{"formula": "La2Ti2O7", "sg": "Cmc2_1", "xc": "DFT-r2SCAN", "remark": "signs depend on the cell's orientation", "piezoelectric constant e15 [C/m²]": -1.51, "piezoelectric constant e24 [C/m²]": 0.64, "piezoelectric constant e31 [C/m²]": -0.24, "piezoelectric constant e32 [C/m²]": -0.99, "piezoelectric constant e33 [C/m²]": -5.29}
{"formula": "BiMg2RhO6", "sg": "R3", "xc": "DFT-r2SCAN", "remark": "signs depend on the cell's orientation", "piezoelectric constant e11 [C/m²]": 0.18, "piezoelectric constant e14 [C/m²]": 0.12, "piezoelectric constant e15 [C/m²]": 0.10, "piezoelectric constant e22 [C/m²]": -0.01, "piezoelectric constant e31 [C/m²]": 0.44, "piezoelectric constant e33 [C/m²]": 0.39}
{"formula": "Ba3CaMo2O9", "sg": "C2", "xc": "r2SCAN+U and HSE06", "remark": "signs depend on the cell's orientation", "piezoelectric constant e14 [C/m²]": -0.18, "piezoelectric constant e16 [C/m²]": -0.45, "piezoelectric constant e21 [C/m²]": -0.96, "piezoelectric constant e22 [C/m²]": -0.57, "piezoelectric constant e23 [C/m²]": -1.18, "piezoelectric constant e25 [C/m²]": -0.02}
{"formula": "LaMg2VN4", "sg": "Pmn2_1", "xc": "DFT-r2SCAN", "remark": "signs depend on the cell's orientation", "piezoelectric constant e15 [C/m²]": 0.16, "piezoelectric constant e24 [C/m²]": 0.67, "piezoelectric constant e31 [C/m²]": 0.72, "piezoelectric constant e32 [C/m²]": 0.50, "piezoelectric constant e33 [C/m²]": -0.63}
{"formula": "Be2GeSiP4", "sg": "I-4", "xc": "DFT-r2SCAN", "remark": "signs depend on the cell's orientation", "piezoelectric constant e14 [C/m²]": -0.16, "piezoelectric constant e15 [C/m²]": 0.00, "piezoelectric constant e31 [C/m²]": -0.02, "piezoelectric constant e36 [C/m²]": -0.13}
{"formula": "Cu(IO3)2", "sg": "P21", "xc": "r2SCAN and HSE06", "remark": "signs depend on the cell's orientation", "piezoelectric constant e34 [C/m²]": 0.80, "piezoelectric constant e36 [C/m²]": -0.05}
{"formula": "SrAg2SnSeS3", "sg": "P1", "xc": "r2SCAN+rVV10 and r2SCAN", "remark": "signs depend on the cell's orientation", "piezoelectric constant e31 [C/m²]": 0.01, "piezoelectric constant e32 [C/m²]": 0.04, "piezoelectric constant e33 [C/m²]": -0.27, "piezoelectric constant e34 [C/m²]": 0.02, "piezoelectric constant e35 [C/m²]": 0.09, "piezoelectric constant e36 [C/m²]": 0.14}
{"formula": "YInSeS", "sg": "P-6m2", "xc": "r2SCAN+rVV10 and r2SCAN", "remark": "signs depend on the cell's orientation", "piezoelectric constant e22 [C/m²]": -0.15}
{"formula": "InPSe3S", "sg": "P1", "xc": "r2SCAN+rVV10 and r2SCAN", "remark": "signs depend on the cell's orientation", "piezoelectric constant e11 [C/m²]": 0.04, "piezoelectric constant e12 [C/m²]": 0.06, "piezoelectric constant e13 [C/m²]": 0.04, "piezoelectric constant e14 [C/m²]": 0.02, "piezoelectric constant e15 [C/m²]": -0.02, "piezoelectric constant e16 [C/m²]": 0.02}
{"formula": "Na6MnO4", "sg": "P6_3mc", "xc": "r2SCAN+U and HSE06", "remark": "signs depend on the cell's orientation", "piezoelectric constant e15 [C/m²]": 0.15, "piezoelectric constant e31 [C/m²]": 0.14, "piezoelectric constant e33 [C/m²]": -0.32}
{"formula": "Ba4Ti11O26", "sg": "P1", "xc": "DFT-r2SCAN", "remark": "signs depend on the cell's orientation", "piezoelectric constant e21 [C/m²]": -0.72, "piezoelectric constant e22 [C/m²]": 0.08, "piezoelectric constant e23 [C/m²]": -0.05, "piezoelectric constant e24 [C/m²]": -0.30, "piezoelectric constant e25 [C/m²]": -0.01, "piezoelectric constant e26 [C/m²]": -0.02}
{"formula": "Ag2MgSnS4", "sg": "P-42m", "xc": "DFT-r2SCAN", "remark": "signs depend on the cell's orientation", "piezoelectric constant e14 [C/m²]": -0.27, "piezoelectric constant e36 [C/m²]": -0.29}
{"formula": "Li(H2SeO3)(HSeO3)", "sg": "Pc", "xc": "DFT-r2SCAN", "remark": "signs depend on the cell's orientation", "piezoelectric constant e11 [C/m²]": -0.26, "piezoelectric constant e12 [C/m²]": -0.06, "piezoelectric constant e13 [C/m²]": -0.29, "piezoelectric constant e15 [C/m²]": 0.11, "piezoelectric constant e24 [C/m²]": -0.06, "piezoelectric constant e26 [C/m²]": 0.03}
{"formula": "CuAlGeS4", "sg": "I-4", "xc": "DFT-r2SCAN", "remark": "signs depend on the cell's orientation", "piezoelectric constant e14 [C/m²]": 0.11, "piezoelectric constant e15 [C/m²]": 0.03, "piezoelectric constant e31 [C/m²]": -0.03, "piezoelectric constant e36 [C/m²]": 0.13}
{"formula": "Ho3CuGeS7", "sg": "P6_3", "xc": "DFT-r2SCAN", "remark": "signs depend on the cell's orientation", "piezoelectric constant e14 [C/m²]": -0.08, "piezoelectric constant e15 [C/m²]": -0.28, "piezoelectric constant e31 [C/m²]": -0.29, "piezoelectric constant e33 [C/m²]": 1.69}
{"formula": "Zr2Pd2InBi", "sg": "I-42d", "xc": "DFT-r2SCAN", "remark": "signs depend on the cell's orientation", "piezoelectric constant e14 [C/m²]": 0.02, "piezoelectric constant e36 [C/m²]": 0.04}
{"formula": "Ga3AlSb4", "sg": "P-43m", "xc": "r2SCAN+rVV10 and r2SCAN", "remark": "signs depend on the cell's orientation", "piezoelectric constant e14 [C/m²]": -0.18}
{"formula": "Ga4SnS7", "sg": "Pc", "xc": "DFT-r2SCAN", "remark": "signs depend on the cell's orientation", "piezoelectric constant e11 [C/m²]": 0.04, "piezoelectric constant e12 [C/m²]": 0.03, "piezoelectric constant e13 [C/m²]": -0.01, "piezoelectric constant e15 [C/m²]": 0.04, "piezoelectric constant e24 [C/m²]": -0.01, "piezoelectric constant e26 [C/m²]": 0.05}
{"formula": "LiInP2O7", "sg": "P2_1", "xc": "DFT-r2SCAN", "remark": "signs depend on the cell's orientation", "piezoelectric constant e14 [C/m²]": 0.15, "piezoelectric constant e16 [C/m²]": 0.08, "piezoelectric constant e21 [C/m²]": 0.11, "piezoelectric constant e22 [C/m²]": -0.04, "piezoelectric constant e23 [C/m²]": 0.09, "piezoelectric constant e25 [C/m²]": -0.02}
{"formula": "BaAu2GeSeS3", "sg": "P1", "xc": "r2SCAN+rVV10 and r2SCAN", "remark": "signs depend on the cell's orientation", "piezoelectric constant e31 [C/m²]": -0.05, "piezoelectric constant e32 [C/m²]": 0.04, "piezoelectric constant e33 [C/m²]": 0.01, "piezoelectric constant e34 [C/m²]": 0.00, "piezoelectric constant e35 [C/m²]": -0.16, "piezoelectric constant e36 [C/m²]": 0.00}
{"formula": "DyAgTe2", "sg": "P-42_1m", "xc": "r2SCAN+rVV10 and r2SCAN", "remark": "signs depend on the cell's orientation", "piezoelectric constant e14 [C/m²]": -0.11, "piezoelectric constant e36 [C/m²]": -0.61}
{"formula": "Ba3SrZn2W2O12", "sg": "R3m", "xc": "DFT-r2SCAN", "remark": "signs depend on the cell's orientation", "piezoelectric constant e15 [C/m²]": 0.17, "piezoelectric constant e22 [C/m²]": 0.28, "piezoelectric constant e31 [C/m²]": 0.20, "piezoelectric constant e33 [C/m²]": -0.27}
{"formula": "SrAu2GeSe4", "sg": "I222", "xc": "r2SCAN+rVV10 and r2SCAN", "remark": "signs depend on the cell's orientation", "piezoelectric constant e14 [C/m²]": 0.40, "piezoelectric constant e25 [C/m²]": 0.11, "piezoelectric constant e36 [C/m²]": 0.97}
{"formula": "Ba2Ca2BiSbSe", "sg": "I4mm", "xc": "r2SCAN+rVV10 and r2SCAN", "remark": "signs depend on the cell's orientation", "piezoelectric constant e15 [C/m²]": -0.04, "piezoelectric constant e31 [C/m²]": 0.02, "piezoelectric constant e33 [C/m²]": -0.09}
{"formula": "MnInTaO6", "sg": "P4_2nm", "xc": "r2SCAN+U and HSE06", "remark": "signs depend on the cell's orientation", "piezoelectric constant e15 [C/m²]": -0.33, "piezoelectric constant e31 [C/m²]": -0.35, "piezoelectric constant e33 [C/m²]": -0.07}
{"formula": "In2Te3", "sg": "Cc", "xc": "r2SCAN+rVV10 and r2SCAN", "remark": "signs depend on the cell's orientation", "piezoelectric constant e31 [C/m²]": 0.20, "piezoelectric constant e32 [C/m²]": 0.12, "piezoelectric constant e33 [C/m²]": -0.02, "piezoelectric constant e35 [C/m²]": -0.07}
{"formula": "Na3Co(CO3)(PO4)", "sg": "P2_1", "xc": "r2SCAN+U and HSE06", "remark": "signs depend on the cell's orientation", "piezoelectric constant e14 [C/m²]": 0.00, "piezoelectric constant e16 [C/m²]": -0.01, "piezoelectric constant e21 [C/m²]": 0.02, "piezoelectric constant e22 [C/m²]": 0.12, "piezoelectric constant e23 [C/m²]": -0.01, "piezoelectric constant e25 [C/m²]": 0.03}
{"formula": "Sr2ZnP2", "sg": "Cmc2_1", "xc": "r2SCAN+rVV10 and r2SCAN", "remark": "signs depend on the cell's orientation", "piezoelectric constant e15 [C/m²]": -0.08, "piezoelectric constant e24 [C/m²]": -0.68, "piezoelectric constant e31 [C/m²]": 0.07, "piezoelectric constant e32 [C/m²]": -1.26, "piezoelectric constant e33 [C/m²]": 0.93}
{"formula": "ScAs3O9", "sg": "Cc", "xc": "DFT-r2SCAN", "remark": "signs depend on the cell's orientation", "piezoelectric constant e11 [C/m²]": 0.06, "piezoelectric constant e12 [C/m²]": 0.18, "piezoelectric constant e13 [C/m²]": 0.08, "piezoelectric constant e15 [C/m²]": 0.00, "piezoelectric constant e24 [C/m²]": -0.19, "piezoelectric constant e26 [C/m²]": -0.02}
{"formula": "Zn2V3O8", "sg": "P1", "xc": "r2SCAN+U and HSE06", "remark": "signs depend on the cell's orientation", "piezoelectric constant e11 [C/m²]": -2.29, "piezoelectric constant e12 [C/m²]": -0.59, "piezoelectric constant e13 [C/m²]": -0.65, "piezoelectric constant e14 [C/m²]": 0.19, "piezoelectric constant e15 [C/m²]": 0.75, "piezoelectric constant e16 [C/m²]": 0.21}
{"formula": "chalcopyrite BeSnP2", "xc": "DFT-r2SCAN", "remark": "signs depend on the cell's orientation", "piezoelectric constant e14 [C/m²]": -0.06, "piezoelectric constant e36 [C/m²]": -0.03}
{"formula": "FeTiO3", "sg": "P1", "xc": "r2SCAN+U and HSE06", "remark": "signs depend on the cell's orientation", "piezoelectric constant e11 [C/m²]": 0.28, "piezoelectric constant e12 [C/m²]": -0.03, "piezoelectric constant e13 [C/m²]": 0.15, "piezoelectric constant e14 [C/m²]": 0.09, "piezoelectric constant e15 [C/m²]": -0.14, "piezoelectric constant e16 [C/m²]": 0.12}